Calculated properties

At the r²SCAN and r²SCAN+rVV10 level, Ag2Al2Te3S [C2] shows a high-frequency relative permittivity of 7.10, an ionic permittivity of 2.14, an index of refraction (n) of 2.66, a Δn of 0.065, a sub-gap reflectivity R of 0.206 and an α<sub>e</sub> of 35.4 Å³ per formula unit.
In experiments on As2Se3 (amorphous), the refractive index is 2.8 (at 10600 nm, 298 K). In experiments on As2Se3 (phase not stated), the electronic permittivity is 8.8 (along c, 300 K). According to HSE06, As2Se3 [P-1] has a high-frequency relative permittivity of 7.19, an index of refraction (n) of 2.68, a Δn of 0.365, a sub-gap reflectivity R of 0.208 and an α<sub>e</sub> of 22.3 Å³ per formula unit.
According to r2SCAN, La7ScAl8O24 [Pm-3m] (remark: has imaginary modes) has a high-frequency relative permittivity of 4.61, an index of refraction (n) of 2.15, a Δn of 0.000, a sub-gap reflectivity R of 0.133, an α<sub>e</sub> of 55.7 Å³ per formula unit and an ω<sub>LO</sub>,max of 772 cm^-1.
At the HSE06 level, chalcopyrite-type AgFeS<sub>2</sub> shows a high-frequency relative permittivity of 8.09, an index of refraction (n) of 2.84, a Δn of 0.026, a sub-gap reflectivity R of 0.230 and an α<sub>e</sub> of 13.9 Å³ per formula unit.